DFT results

Compound, Symmetry, Case, Functional, Remark, Result
Si-I, -, "Al at a substitutional site next to Pt at a substitutional site (Al_Si–Pt_Si), spin magnetic moments of 1 and 0 μB in charge states 0 and -1, respectively", DD-r2SCAN, the spin is unsure, configuration-coordinate difference ΔQ between the q = 0 and q = -1 equilibrium geometries 2.49 amu^½ Å; maximum ionic displacement between the 0 and -1 charge states 0.13 Å
the reaction CH3OH* → CH2OH* + H* on Rh(111) precovered with 1.3 hfac per nm², -, "1.57 nm² cell, hfac: hexafluoroacetylacetonate", RPBE//rev-vdW-DF2, any barrier to entering the layer is left out, saddle-point energy with respect to the gaseous reactant 0.61 eV
wurtzite AlN, P6_3mc, "substitutional Mg on the Al site next to H at an interstitial site (Mg_Al–H_i), spin magnetic moments of 1 and 0 μB in charge states -1 and -2, respectively", HSE, one charge is never the lowest (negative U); the pair isn't bound at some charges, configuration-coordinate difference ΔQ between the q = -1 and q = -2 equilibrium geometries 1.49 amu^½ Å; maximum ionic displacement between the -1 and -2 charge states 0.30 Å
amorphous InGaZnO_x (In/Ga/Zn molar ratio 5/1/6), -, "O atom (bonded to 2 In and 1 Zn; to 3 In and 1 Zn without the defect; 2.20 Å from the defect) at interstitial H (charge -1; as H on metal; nearest metals In at 1.8 Å, In at 1.9 Å, In at 2.8 Å, Ga at 3.1 Å and In at 3.5 Å)", r²SCAN, "not checked against measurements; a learned potential made the glass; usually not the lowest form at this charge; includes a lasting rearrangement of the glass; without the cell's charged background, about 0.2 eV higher per unit of positive charge; with the core hole its sign may differ", initial-state oxygen 1s core-electron binding energy minus its mean value in the film without defects -0.47 eV; change in the atom's initial-state O 1s binding energy on introducing the defect -0.55 eV
ZB GaAs, -, "substitutional C on the As site next to a Ga-on-As antisite defect (C_As–Ga_As), charge 0, spin 1/2, about Cs symmetry, nucleus: Ga with 4 As at 2.45 to 2.48 Å, 6.04 Å from the atom with the most spin, mean of 2 alike", HSE, probably depends on the cell's size, spin-up minus spin-down electron count in the atom's Voronoi cell 0.013 electrons; net s-electron spin within the atom's projector augmented-wave sphere 0.001 electrons; local p-channel spin population (PAW-sphere projection) 0.010 electrons; Nd↑ − Nd↓ in the atom's PAW sphere 0.002 electrons
"aqueous conversion of [Ge(HPO4)(H2PO4)(OH)3(H2O)]²⁻ (octahedral, singlet, ligand bound by 2 phosphoryl O, protonated at phosphoryl O ×3) to [Ge(HPO4)(H2PO4)(OH)3]²⁻ (trigonal bipyramidal, singlet, ligand bound by 2 phosphoryl O, protonated at phosphoryl O ×3)", -, "balanced by liquid water; ligand, in any protonation state: phosphate", LC-ωPBE-D3(BJ)/SMD//B3LYP-D4 with no outer waters, not checked against measurements, standard ΔG at 25 °C -13.5 kJ/mol
GaN, P6_3mc, "Cd on Ga's site at the threading edge (a-type) dislocation, Burgers vector 1/3⟨11-20⟩, line along [0001], glide plane (1-100), core structure: 5/7 ring, one defect per 10.4 Å of line", HSE06 on r2SCAN geometries, not checked against measurements, "ground-state charge of the core-segregated defect, Fermi level 51% of the gap above the valence band edge 0.00 e; ground-state charge of the defect in bulk material away from the dislocation, Fermi level 51% of the gap above the valence band edge -1 e; 0/-1 charge-state transition energy at the dislocation core, referenced to the bulk valence band edge 1.81 eV; charge transition level ε(0/-1) in the bulk, relative to the VBM 0.40 eV"
rock salt ZrN, Fm-3m, "diffusion of the Cu_Zr-Va_Zr complex, path: the lowest for long-range travel", r²SCAN, not checked against measurements, "E_mig 3.09 eV; migration volume ΔVm = ∂Em/∂P 2.3 Å³; dE_m/dε for in-plane biaxial strain, (001) plane (ε > 0 in tension, min. over orientations) -95 meV/%; rate of change of the diffusion barrier with equibiaxial tensile strain in the (001) plane, highest value over orientations -34 meV/%; lower limit over orientations of the slope of hopping barrier versus tensile strain, uniaxial loading along [100] -45 meV/%; maximum strain derivative of the migration barrier over orientations, uniaxial stress along [100] (tensile strain positive) 5 meV/%"